Calculated properties

1. Cd4STeSe2 [Pm]: PET-OMat-S+D3(BJ) (machine-learned potential) Hill-averaged shear modulus GH 13.99 GPa, isotropic Young's modulus in the Voigt–Reuss–Hill (VRH) scheme 38.32 GPa, highest Γ-point phonon frequency of the simulation cell 260.5 cm⁻¹, formation energy referenced to the Pmm2 phases of Cd4SSe3 and Cd4STe3 5.722 meV atom⁻¹, VRH Poisson's ratio 0.369, longitudinal sound velocity vl (polycrystalline) 3.514 km/s
2. half-Heusler LuNiSb [F-43m], Hf substituting for Lu, 1 in 8: revPBE (remark: doubtful: it includes the strain energy of another functional's geometry) substitution energy 0.8 eV